r²SCAN predicts that the Vac(O)–In(Hf) center in monoclinic hafnium(IV) oxide [No. 14] (charge -1, on the O site with 3 Hf at 2.04 to 2.14 Å, atom: O with 2 Hf at 2.01 to 2.09 Å and 1 In at 2.18 Å, 2.2 Å from the defect) has a ground-state Bader charge of O of -1.28 e and a shift in the QTAIM atomic charge of O from its value in the defect-free crystal of 0.01 e.
r²SCAN gives the Vac(O)–F(O) center in α-quartz silicon(IV) oxide (net charge +1 e) a net Bader charge of one oxygen atom located 3.8 Å from the centre of the defect of -1.60 e, a net Bader charge of one oxygen atom located 4.1 Å from the centre of the defect of -1.61 e and a net Bader charge of one oxygen atom located 4.3 Å from the centre of the defect of -1.62 e.
r2SCAN on r2SCAN+rVV10 geometries predicts that an O atom (bonded to C, and to Al of the surface) of intact adsorbed acetylacetone (enol) on amorphous Al2O3 surface with F at an areal density of 7.2 atoms/nm² (adsorbed at a surface density of 0.90 × 10¹⁴ per cm²) (remark: one small patch, and a learned potential made the glass; the surface is metastable, as it has a lower form) has a Bader charge on O in the ground state of -1.33 e, a Q_Bader of O (final state, incl. core-hole charge) of -0.77 e and a Bader electrons gained by the adsorbate upon core-hole creation (overestimates the charge transfer) of 0.10.